First-principles data

Ca2 O6 Sn1 Zr1 (#25) was studied in DFT-PBEsol, where its volume equals 13.6 Å³/atom.